Computed values

YScMgAg (space group P4mm)
functional: r²SCAN
reflectivity at 450 nm: 48 %
reflectivity at 550 nm: 51 %
reflectivity at 633 nm: 54 %
reflectivity at 650 nm: 54 %

SnTi$_{4}$C$_{2}$As (space group P-6m2)
functional: r²SCAN
reflectivity at 450 nm: 43 %
reflectivity at 550 nm: 46 %
reflectivity at 633 nm: 48 %
reflectivity at 650 nm: 50 %

Al$_{5}$Pd$_{2}$TiHf$_{2}$ (space group P4/mbm)
functional: r²SCAN
reflectivity at 450 nm: 52 %
reflectivity at 550 nm: 54 %
reflectivity at 633 nm: 55 %
reflectivity at 650 nm: 56 %

Bi$_{2}$Au$_{2}$Ca (space group P2$_{1}$/m)
functional: r2SCAN+rVV10
reflectivity at 450 nm: 56 %
reflectivity at 550 nm: 56 %
reflectivity at 633 nm: 57 %
reflectivity at 650 nm: 57 %

Rh$_{4}$ZrMg$_{3}$ (space group R-3m)
functional: r²SCAN
reflectivity at 450 nm: 51 %
reflectivity at 550 nm: 52 %
reflectivity at 633 nm: 55 %
reflectivity at 650 nm: 57 %

Ti$_{2}$YSi$_{4}$ (space group Immm)
functional: r²SCAN
reflectivity at 450 nm: 43 %
reflectivity at 550 nm: 49 %
reflectivity at 633 nm: 54 %
reflectivity at 650 nm: 55 %

Al$_{2}$BaSb$_{2}$ (space group R-3m)
functional: r2SCAN+rVV10
reflectivity at 450 nm: 46 %
reflectivity at 550 nm: 42 %
reflectivity at 633 nm: 40 %
reflectivity at 650 nm: 40 %

In$_{5}$Zn$_{2}$Ti$_{4}$ (space group P2/m)
functional: r²SCAN
reflectivity at 450 nm: 44 %
reflectivity at 550 nm: 48 %
reflectivity at 633 nm: 51 %
reflectivity at 650 nm: 52 %

YMnCoB2 (space group I-4m2)
functional: r²SCAN
reflectivity at 450 nm: 42 %
reflectivity at 550 nm: 45 %
reflectivity at 633 nm: 49 %
reflectivity at 650 nm: 49 %

Cu$_{6}$ZrSi$_{2}$ (space group P4/mmm)
functional: r²SCAN
reflectivity at 450 nm: 51 %
reflectivity at 550 nm: 47 %
reflectivity at 633 nm: 52 %
reflectivity at 650 nm: 56 %

Al$_{3}$Ga$_{5}$La$_{2}$ (space group Ibam)
functional: r²SCAN
reflectivity at 450 nm: 63 %
reflectivity at 550 nm: 62 %
reflectivity at 633 nm: 63 %
reflectivity at 650 nm: 64 %

Ag$_{3}$Pd$_{2}$Ca$_{2}$ (space group C2/m)
functional: r²SCAN
reflectivity at 450 nm: 47 %
reflectivity at 550 nm: 50 %
reflectivity at 633 nm: 54 %
reflectivity at 650 nm: 56 %

PdBiSr$_{2}$O$_{6}$ (space group P2$_{1}$/c)
functional: r²SCAN
reflectivity at 450 nm: 33 %
reflectivity at 550 nm: 30 %
reflectivity at 633 nm: 25 %
reflectivity at 650 nm: 24 %

Zn$_{7}$Pt$_{4}$La$_{3}$ (space group C2/m)
functional: r²SCAN
reflectivity at 450 nm: 47 %
reflectivity at 550 nm: 60 %
reflectivity at 633 nm: 63 %
reflectivity at 650 nm: 64 %

SnAuGeAs (space group R3m)
functional: r2SCAN+rVV10
reflectivity at 450 nm: 39 %
reflectivity at 550 nm: 45 %
reflectivity at 633 nm: 43 %
reflectivity at 650 nm: 43 %

MgIr6P4 (space group P-6m2)
functional: r²SCAN
reflectivity at 450 nm: 45 %
reflectivity at 550 nm: 48 %
reflectivity at 633 nm: 42 %
reflectivity at 650 nm: 41 %